Simulation summary

| compound | symmetry | functional | result |
|---|---|---|---|
| MgZrRh | P4/nmm, no. 129 | DFT (r2SCAN) | (ρλ)_max (worst transport axis) 23.9 ×10⁻¹⁶ Ω m² |
| NiCu5Al2 | P4/mmm, no. 123 | DFT (r2SCAN) | N(EF) 0.37 per eV per atom |
| ordered In0.75Ga0.25P | P-43m, no. 215 | DFT (r2SCAN) | dE_g/dP 85.7 meV/GPa; theoretical V(dE_g/dV) -6.20 eV; theoretical derivative of the smallest direct gap with respect to ln V -6.20 eV; modulus of hydrostatic compression 72.3 GPa |
| PdPtAg4 | Pmmm, no. 47 | DFT (r2SCAN) | electron occupation of the 4d subshell per palladium atom 9.5; centroid of the occupied Pd 4d PDOS (EF = 0) -2.04 eV; electron occupation of the 5d subshell per platinum atom 9.3; centroid of the occupied Pt 5d PDOS (EF = 0) -2.25 eV; electron occupation of the 4d subshell per silver atom 9.9; centroid of the occupied Ag 4d PDOS (EF = 0) -4.51 eV |